LDA gives tetragonal Rb₂RuO₂Cl₄ (I4/mmm, #139) a cell volume per atom of 23 Å³ per atom.

LDA gives orthorhombic TiNi₅ intermetallic (Cmmm, #65) (-1% uniaxial strain along [001]) a cell volume per atom of 11 Å³ per atom.

r2SCAN predicts that TiRhAg2Al8 (P422) has a density of 4.728 g/cc, a mean nearest-neighbor separation of 2.601 angstrom, a unit-cell edge length a of 6.273 angstrom, a c of 5.197 angstrom and a mean distance between the silver site and the 10 closest atoms of 2.726 angstrom.

PBEsol gives orthorhombic Pd₄Au intermetallic (Immm, #71) (+0.5% biaxial strain in the (010) plane) an electronic density of states near the Fermi level (within about 0.2 eV) of 1.815 states/eV per atom, a ΔE vs. the undeformed cell of 0.299 meV atom⁻¹ and an average in-plane stress (tensile positive) of 0.525 GPa.

SevenNet-l3i5 (machine-learned potential) gives tetragonal magnesium zinc selenide (Mg₄ZnSe₅) (I4/m, #87) a bulk elastic modulus of 67 GPa.

r2SCAN predicts that trigonal beryllium cadmium zinc sulfide (Be₃CdZn₂S₆) (P3m1, #156) has a computed direct gap Eg,dir of 2.423 eV.

PBEsol gives tetragonal Rb₂AsOF₅ (I4mm, #107) (-0.5% biaxial strain in the (110) plane) a minimum optical phonon frequency ω_min at the Γ point (imaginary modes negative) of 47.04 cm-1, an orientationally averaged electronic relative permittivity εr,∞ of 2.134 and an isotropically averaged refractive index n(λ → ∞) of 1.461.

HSE12s predicts that cubic MgScIrPt intermetallic (F-43m, #216) (remark: doubtful) has an electronic density of states near the Fermi level (within about 0.2 eV) of 0.239 states/eV per atom.

r2SCAN predicts that orthorhombic scandium zirconium nitride (Sc₂ZrN₃) (Immm, #71) has an electronic density of states near the Fermi level (within about 0.2 eV) of 0.184 states/eV per atom, an orientationally averaged unscreened plasma frequency of 5.599 eV and an orientationally averaged ρλ figure of merit of 13.64 10⁻¹⁶ Ω m².

r2SCANh predicts that BaTa2O6 (P4/mmm) has a computed band gap Eg of 3.5 eV. When BaTa2O6 (orthorhombic) is measured, the band gap is 4.1 eV.

PBEsol predicts that Pd5SnSi (P4/mmm) has a cell volume per atom of 15 Å³ per atom.

PBEsol predicts that rhombohedral IrCo₃GeSi₃ (R3, #146) has an elastic stiffness constant C44 of 98.67 GPa, a νH of 0.315, a polycrystalline longitudinal sound velocity of 6.240 km s⁻¹, a transverse elastic wave velocity in the polycrystal of 3.241 km s⁻¹ and a θD^el of 476.8 K.

PBEsol gives BaErB2O6 (R-3) a net spin moment of 0.4 Bohr magnetons per atom.

HSE06 predicts that rhombohedral MgCd₃SeTe₃ (R3m, #160) (+1.2% shear strain between [11-20] and [0001]) has a computed direct gap Eg,dir of 1.635 eV, a ΔE vs. the undeformed cell of 0.195 meV atom⁻¹ and a stress in shear of 0.157 GPa.

rVV10 gives ReVS3Se (P3m1) a cell volume per atom of 18 Å³ per atom.

mBEEF predicts that rhombohedral cadmium magnesium zinc selenide (Cd₂Mg₂ZnSe₅) (R3m, #160) (remark: doubtful: it includes the strain energy of another functional's geometry) has a ΔEf of -1.0 eV per atom.